Calculated properties

Calculations on Cu4Mn3FeIn8O20 in Pmm2 (element: Mn) with PBEsol+U+V (U and V by linear response) yield a largest atomic magnetic moment from PBEsol+U+V of 3.74 μ_B.

Calculations on CuHgO<sub>2</sub> in I4<sub>1</sub>/a, tetragonal (element: Cu) with PBEsol+U+V (U and V by linear response) yield a largest atomic magnetic moment from PBEsol+U+V of 0.68 μ_B.

Calculations on CuMnO<sub>5</sub>Y<sub>2</sub> in Pmn2<sub>1</sub>, orthorhombic (element: Mn) with PBEsol+U+V (U and V by linear response) yield a largest atomic magnetic moment from PBEsol+U+V of 3.31 μ_B.

Calculations on Co<sub>2</sub>CuHK<sub>2</sub>S<sub>4</sub> in Aem2, orthorhombic (element: Co) with PBEsol+U+V (U and V by linear response) yield a largest atomic magnetic moment from PBEsol+U+V of 2.43 μ_B.